1. a-Si3N4 slab terminated by NH2 (4.3 nm⁻²) and NH (4.3 nm⁻²), reaction [C2H3O2]* + Mo(NtBu)2(NMe2)2 → NMe2* + [C2H3O2]Mo(NtBu)2(NMe2) (Mo(NtBu)2(NMe2)2 = bis(tert-butylimido)bis(dimethylamido)molybdenum) at a full inhibitor layer of acetic acid (bound by AcOH + NH2* → C2H3O2* + NH3; 4.3 per nm²), less one molecule per cell,, simulation cell cross-section 1.16 nm²: r2SCAN+rVV10 (remark: not checked against measurements; an unconfirmed saddle; its edge-sharing tetrahedra may be unusually reactive; one patch of a glass that a learned potential made; the slab has a lower form) E_TS relative to the separated reactants 1.25 eV, activation barrier from the adsorbed state 2.24 eV
2. bare Pt(111), reaction Ru(tmm)(CO)3 → C7H5O3Ru* + H* (by C-H scission; Ru(tmm)(CO)3 = tricarbonyl(trimethylenemethane)ruthenium) at a full inhibitor layer of ethanol (bound by EtOH → C2H5O* + ½ H2; 4.2 per nm²), 1.67 nm² cell: optB88-vdW//r2SCAN+rVV10 (remark: not checked against measurements; the reference layer relaxed to a lower form) E_TS relative to the separated reactants 1.43 eV, activation barrier from the adsorbed state 2.02 eV, ΔE_TS, inhibited minus uninhibited surface, each at its best site 3.64 eV, E(adsorbed products) − E(separated reactants) 1.00 eV
3. W(110) (clean surface), reaction MoO2Cl2 → MoOCl2* + O* at a full inhibitor layer of butanal (bound by butanal → C4H7O* + ½ H2; 4.0 per nm²), simulation cell cross-section 1.48 nm²: optB88-vdW//r2SCAN+rVV10 (remark: not checked against measurements; the inhibitors move aside, over an unknown barrier) E_TS relative to the separated reactants -1.54 eV, ΔE_TS, inhibited minus uninhibited surface, each at its best site 2.75 eV, E(adsorbed products) − E(separated reactants) -1.94 eV
4. Mo(110) (clean surface), reaction [CH3O3S]* + Mo(CO)6 → [CH3O3S]Mo(CO)5* + CO at a full inhibitor layer of methanesulfonic acid (bound by MeSO3H → CH3SO3* + ½ H2; 5.9 per nm²), simulation cell cross-section 1.54 nm²: r2SCAN+rVV10 (remark: not checked against measurements) E_TS relative to the separated reactants 0.94 eV, activation barrier from the adsorbed state 1.43 eV, E(adsorbed products) − E(separated reactants) 0.17 eV, overall energy change of reaction from isolated reactants to isolated products 0.32 eV
5. Cu(100) (clean surface), reaction HfCl4 → HfCl3* + Cl* at a full inhibitor layer of aniline (bound by aniline → C6H6N* + ½ H2; 3.9 per nm²), less one molecule per cell,, simulation cell cross-section 1.01 nm²: optB88-vdW//r2SCAN+rVV10 (remark: not checked against measurements) E_TS relative to the separated reactants -1.17 eV, activation barrier from the adsorbed state 0.66 eV, ΔE_TS, inhibited minus uninhibited surface, each at its best site -0.32 eV, E(adsorbed products) − E(separated reactants) -1.23 eV
6. bare TiN(100) slab, reaction Ru(tmm)(CO)3 → Ru(tmm)(CO)2* + CO* (Ru(tmm)(CO)3 = tricarbonyl(trimethylenemethane)ruthenium) at a full inhibitor layer of benzenethiol (bound by PhSH → C6H5S* + ½ H2; 2.8 per nm²), less one molecule per cell,, simulation cell cross-section 1.78 nm²: optB88-vdW//r2SCAN+rVV10 (remark: not checked against measurements; a spectator ligand has slipped on or left its metal; an unconfirmed saddle) E_TS relative to the separated reactants 0.28 eV, ΔE_TS, inhibited minus uninhibited surface, each at its best site 0.85 eV
7. amorphous SiO2 with a methylated surface, used as a model of SiOCH, having 2.8 Si-CH3 and 1.4 OH per square nanometer, reaction O-H* + Ru(EtCp)2 → O-Ru(EtCp)* + EtCpH (Ru(EtCp)2 = bis(ethylcyclopentadienyl)ruthenium) at a full inhibitor layer of butylphosphonic acid (bound by BuPO3H2 + OH* → PC4H10O3* + H2O; 0.7 per nm²), simulation cell cross-section 1.45 nm²: HSE06-D3(BJ)//r2SCAN+rVV10 (remark: not checked against measurements; one patch of a glass that a learned potential made; the slab may have a lower form) E_TS relative to the separated reactants 1.86 eV, activation barrier from the adsorbed state 2.88 eV, ΔE_TS, inhibited minus uninhibited surface, each at its best site 0.62 eV, E(adsorbed products) − E(separated reactants) 1.11 eV, overall energy change of reaction from isolated reactants to isolated products 2.40 eV
8. a-SiO_x with x = 1.75 (simulation cell: Si40O70), reaction Si-O + NH3 → Si-NH2 + H-O of one molecule with one Si-O bond, minimum over the sampled bonds of this type: PBE0-D3(BJ) on r2SCAN+rVV10 geometries (remark: barely checked against measurements; the glass is a bond-switching model; probably about 0.2 eV too low, to judge by coupled cluster on molecules) TS energy (relative to the isolated molecule and bare glass) 0.40 eV
9. amorphous Al2O3 with 7.2 OH per nm², reaction O-H* + MoO2Cl2 → O-MoO2Cl* + HCl at a full inhibitor layer of pivalic acid (bound by tBuCOOH + OH* → C5H9O2* + H2O; 3.6 per nm²), 1.11 nm² cell: r2SCAN+rVV10 (remark: not checked against measurements; a higher saddle may lie on the way; from a constrained structure, not a true saddle; one patch of a glass that a learned potential made; the slab has a lower form; the true top may be higher) E_TS relative to the separated reactants 2.27 eV, activation barrier from the adsorbed state 2.59 eV
10. bare Ru(0001), reaction HfCpCl3 → Hf(C5H5)Cl2* + Cl* (HfCpCl3 = trichloro(cyclopentadienyl)hafnium) at a full inhibitor layer of butanethiol (bound by BuSH → C4H9S* + ½ H2; 5.7 per nm²), less one molecule per cell,, 1.57 nm² cell: optB88-vdW//r2SCAN+rVV10 (remark: not checked against measurements; the inhibitors move aside, over an unknown barrier; the top may be a constrained point on the way into the layer) E_TS relative to the separated reactants 0.31 eV, ΔE_TS, inhibited minus uninhibited surface, each at its best site 2.59 eV
11. a-HfO2 with an OH site density of 6.7 sites/nm², reaction O-H* + HfCpCl3 → O-HfCl3* + CpH (HfCpCl3 = trichloro(cyclopentadienyl)hafnium) at a full inhibitor layer of (dimethylamino)trimethylsilane (bound by SiMe3(NMe2) + H* → SiC3H9* + C2H7N; 2.5 per nm²), simulation cell cross-section 1.19 nm²: rev-vdW-DF2//r2SCAN+rVV10 (remark: not checked against measurements; one patch of a glass that a learned potential made) E_TS relative to the separated reactants 1.19 eV, activation barrier from the adsorbed state 1.83 eV, ΔE_TS, inhibited minus uninhibited surface, each at its best site 2.10 eV, E(adsorbed products) − E(separated reactants) 0.06 eV, overall energy change of reaction from isolated reactants to isolated products -0.08 eV
12. a-TiO2 with an OH site density of 4.1 sites/nm², reaction O-H* + Ru(tmm)(CO)3 → O-Ru(CO)3(tmm·H)* (Ru(tmm)(CO)3 = tricarbonyl(trimethylenemethane)ruthenium) at a full inhibitor layer of butanethiol (bound by BuSH + OH* → C4H9S* + H2O; 2.7 per nm²), simulation cell cross-section 1.46 nm²: r2SCAN+rVV10 (remark: not checked against measurements; a higher saddle may lie on the way; a surface atom is drawn up, over an unknown barrier; an unconfirmed saddle; one patch of a glass that a learned potential made) E_TS relative to the separated reactants 1.03 eV, activation barrier from the adsorbed state 1.79 eV, ΔE_TS, inhibited minus uninhibited surface, each at its best site 0.74 eV
13. amorphous CaMgSi2O6, reaction Mg-O + H2O → Mg-OH + H-O of one molecule with one Mg-O bond, at one 2.02 Å bond picked for a low transition state and for a low product, with the attacked Mg bonded to 5 O, and the leaving O to 1 Si, 1 Mg and 1 Ca at angles of 88° and 118° to the bond: r2SCAN on r2SCAN+rVV10 geometries (remark: barely checked against measurements; a learned potential made the glass; other bonds change too; probably about 0.2 eV too low, to judge by coupled cluster on molecules; the search is unsure in glasses with a metal; the attacked bond doesn't fully break; includes a lasting rearrangement of the glass) TS energy (relative to the isolated molecule and bare glass) -0.71 eV
14. Si(100)-(2×1) passivated with one H per dimer atom (two per dimer), etch step (*Si)SiI3 + I(g) → *Si• + SiI4(g) (I• breaking the last Si-Si back bond; once the site has reacted with 2 HI), 1.18 nm^2 surface supercell: RPBE//r2SCAN+rVV10 (remark: r2SCAN+rVV10 missed its lab check on barriers; a barrierless path may exist; a lower path may exist; its electronic state is in doubt; other bonds change too; semilocal DFT tends to lower or remove radicals' barriers; without the halogen atom's spin-orbit coupling) transition state energy with respect to the separated reactants 0.93 eV
15. OSG (SiCOH) with one methyl group per three Si atoms (modeled as Si30C10O55H30), reaction Si-O + HCl → Si-Cl + H-O of one molecule with one Si-O bond, one representative site, d(Si–O) = 1.63 Å, ∠Si–O–Si = 144°, attacked Si bound to 3 O + 1 C, leaving O to 2 Si: PBE0-D3(BJ) on r2SCAN+rVV10 geometries (remark: barely checked against measurements; the glass is a bond-switching model; probably about 0.2 eV too low, to judge by coupled cluster on molecules; the highest of 2 saddles) TS energy (relative to the isolated molecule and bare glass) 1.68 eV, E_act with respect to the molecule's most favorable state next to the bond 1.37 eV
16. hydroxylated monoclinic ZrO2(-111) with 4.5 bridging OH nm⁻², reaction HfCp2Cl2 → Hf(C5H5)2Cl* + Cl* (HfCp2Cl2 = dichlorobis(cyclopentadienyl)hafnium), simulation cell cross-section 1.33 nm²: optB88-vdW//r2SCAN+rVV10 (remark: r2SCAN+rVV10 missed its lab check on barriers) E_TS relative to the separated reactants -1.46 eV
17. a-SiCN:H with 21 at.% H (modeled as Si46N32C26H28), reaction Si-N + NH3 → Si-NH2 + H-N of one molecule with one Si-N bond, attack on Si bonded to 1 N and 3 C, at one 1.84 Å bond chosen for a low-energy TS, the leaving N linking 3 Si with angles of 84° and 132° to that bond: PBE0-D3(BJ) on r2SCAN+rVV10 geometries (remark: barely checked against measurements; the glass is a bond-switching model; this glass's gap and easiest reactions may be those of defects; probably about 0.2 eV too low, to judge by coupled cluster on molecules) TS energy (relative to the isolated molecule and bare glass) -0.22 eV, E_act with respect to the molecule's most favorable state next to the bond 0.27 eV
18. hydrogenated amorphous silicon carbonitride (SiCN:H) with 39% H (modelled as Si36N22C28H54), reaction Si-N + HCl → Si-Cl + H-N of one molecule with one Si-N bond, at one 1.77 Å bond picked as typical, with the attacked Si bonded to 1 N and 3 C, and the leaving N to 3 Si at angles of 113° and 119° to the bond: rev-vdW-DF2 on r2SCAN+rVV10 geometries (remark: barely checked against measurements; the glass is a bond-switching model; probably about 0.2 eV too low, to judge by coupled cluster on molecules; the highest of 2 saddles) TS energy (relative to the isolated molecule and bare glass) 0.98 eV, E_act with respect to the molecule's most favorable state next to the bond 1.38 eV
19. a-SiO_x with x = 1.5 (simulation cell: Si44O66), reaction Si-Si + H2O → Si-OH + H-Si of one molecule with one Si-Si bond, cleaving one typical 2.31 Å bond, attacked Si center with 1 O and 3 Si ligands, leaving Si with 3 O and 1 Si, angles to the bond at the leaving atom 105°, 111° and 116°: rev-vdW-DF2 on r2SCAN+rVV10 geometries (remark: barely checked against measurements; the glass is a bond-switching model; other bonds change too; probably about 0.2 eV too low, to judge by coupled cluster on molecules) TS energy (relative to the isolated molecule and bare glass) 1.82 eV, E_act with respect to the molecule's most favorable state next to the bond 2.35 eV